At the ωB97M-V/SMD//B3LYP-D4 level, the fourth transition state in the aqueous cleavage of the Si-Si bond of SiHF2-SiH3 (a cluster model of silicon) by HF2⁻ (3 further explicit waters, etchant at 1 mol/L, associative path; at this point: 2 H transfers) shows an IAO net charge q(Si) of the central atom of 1.80 e and a leaving Si atom charge (IAO) of -0.23 e.
At the PBE0-D3(BJ) level, the gas-phase reaction Nb(OEt)5 + SiH4 → NbH(OEt)4 + SiH3(OEt) (remark: not checked against measurements; the saddle lies below the separated products; a lower saddle may have been missed) shows a Δ‡H (one step, 298 K, from separated reactants) of 18.8 kJ mol⁻¹ and a ΔS_act at 298 K, 1 bar (one step, reactants at infinite separation) of -168 J/(mol K).
According to rev-vdW-DF2//r²SCAN+rVV10, MoO2Cl2 adsorbed on a full inhibitor layer of butyl(dimethylamino)dimethylsilane (bound by SiMe2(nBu)(NMe2) → SiC8H20N* + ½ H2; 2.0 per nm²) on pristine Mo(110) (1.54 nm² cell) (remark: not checked against measurements; the adsorbed precursor is ionized, so this holds only at about one per cell) has a molecular adsorption energy, E(surface + molecule) − E(surface) − E(molecule) of -0.98 eV.
According to PBEsol on HSE06 geometries, the model's 2 Al atoms bonded to six O in the amorphous Al2O3 in a stack of Al2O3/In-terminated InP(001) (remark: atoms' shifts narrowly missed their lab check; one small model of the interface; the frozen core made Al's shifts 12% off in test molecules) has an average initial-state aluminum 2p core-level binding energy shift with respect to the mean line position within the amorphous Al2O3 of 0.18 eV, a minimum initial-state Al 2p core-level shift relative to the mean line inside the amorphous Al2O3 of 0.14 eV and a highest initial-state Al 2p CLS from the average line in the interior of the amorphous Al2O3 of 0.21 eV.
At the DLPNO-CCSD(T)/CBS//B3LYP-D4 plus ωB97M-V/SMD solvation level, the aqueous-phase attack of the HF2⁻ ion that cleaves the Si–N bond of Si(OH)F2-NHSiH3 (a cluster representing silicon nitride) (3 further explicit waters, etchant at 1 mol/L, associative path) (remark: this method missed its lab check) shows a Gibbs free energy of association of the separated reactants into the reactant complex at 25 °C of 16.4 kJ mol⁻¹, an activation free energy from the separated reactants to the first transition state (Si–F bond formation) at 25 °C of 25.6 kJ mol⁻¹, a Gibbs free energy at 25 °C of adduct intermediate Int1 referenced to the infinitely separated reactants of 1.4 kJ mol⁻¹, a free energy of the hydrogen-transfer transition state TS2 with respect to the isolated reactants at 25 °C of 6.0 kJ mol⁻¹, a ΔG of the second intermediate vs. separated reactants (adduct, 25 °C) of -6.9 kJ mol⁻¹ and a free energy of the product complex with respect to the isolated reactants at 25 °C of -51.2 kJ mol⁻¹.
According to LAK on r²SCAN geometries, GaN:Se (P63mc, [Se] = 2.7×10²¹ cm⁻³, 6.25% of N sites) (periodic array of neutral dopants, at the undoped r2SCAN lattice, no spin-orbit coupling) (remark: not checked against measurements; its carriers are neither clearly free nor bound; the conduction band edge is ill-defined) has an energy shift on doping of the lowest component of the split conduction band minimum of -0.539 eV, a spectral weight of the lowest CBM-derived level of 62 %, an energy shift on doping of the second-lowest component of the split conduction band minimum of 0.993 eV and a Bloch spectral weight of the next-to-lowest level of the split CB edge of 29 %.
According to r²SCAN+rVV10, B-doped wurtzite AlN with B on 8.33% of cation sites, filling adjacent (0001) planes one after another (stress-free, Al44B4N48 cell) has a longitudinal bulk acoustic wave velocity along the c axis, open circuit of 11.36 km/s.
According to optB88-vdW//r²SCAN+rVV10, tetrakis(dimethylamido)hafnium adsorbed on a full inhibitor layer of butanal (bound by butanal → C4H7O* + ½ H2; 3.8 per nm²) on bare Ru(0001) (1.57 nm² cell) (remark: not checked against measurements) has a molecular adsorption energy, E(surface + molecule) − E(surface) − E(molecule) of -0.94 eV.
According to DFT-HSE06, the (v_C–As_Si) defect complex in 4H-SiC in P6_3mc (4H polytype, charge +2, spin 1/2, on the hexagonal site of C and the hexagonal site of Si, about C3v symmetry, nucleus: Si with 4 C at 1.88 to 1.91 Å, 6.16 Å from the atom with the most spin, mean of 3 alike) (remark: the isotropic part lacks core polarization) has a ²⁹Si a_iso of -10.3 MHz and a ²⁹Si dipolar hyperfine coupling T (A∥ = a_iso + 2T) of -1.00 MHz.
At the transition-state theory on rev-vdW-DF2//r²SCAN+rVV10 level, the reaction O-H* + HfCl4 → O-HfCl3* + HCl at a full inhibitor layer of butylphosphonic acid (bound by BuPO3H2 + OH* → PC4H10O3* + H2O; 3.3 per nm²) on amorphous HfO2 surface with an OH density of 6.7 nm⁻² (1.19 nm² cell, gas at 10 Pa) (remark: not checked against measurements; one patch of a glass that a learned potential made; the top may be a constrained point on the way into the layer; with estimated vibrations) shows a log10 k_fwd (k_fwd in s⁻¹, adsorbed reactant) at 250 °C of 4.6.
At the r²SCAN+rVV10 level, a T-phase (P42/nmc) Hf0.5Zr0.5O2 (001) film with 6 layers of metal ions and vacuum on both sides (indexed on a 3.6 × 3.6 × 5.2 Å cell, Hf and Zr in alternate planes, with 2 × (O added as a peroxide) on each face per 26 Å² cell) (remark: not checked against measurements) shows a distance between cation planes 1 and 2, counting inward from the surface (average of top and bottom faces) of 2.609 angstrom, a distance between cation planes 2 and 3, counting inward from the surface (average of top and bottom faces) of 2.598 angstrom and a distance between cation planes 3 and 4, counting inward from the surface (average of top and bottom faces) of 2.598 angstrom.
According to RPBE//rev-vdW-DF2, the reaction Cu(hfac)* → Cu* + hfac* on Cu(111) (hfac: hexafluoroacetylacetonate) (remark: this method puts whole depositions too far uphill) has a ΔE of reaction with adsorbates at infinite separation of 1.07 eV.